DFT results

Calculations on Sc₄Rh₂PdZn (R3̄m) with r2SCAN meta-GGA yield a lattice parameter a of 4.603 angstrom and a c-axis lattice parameter of 22.66 angstrom.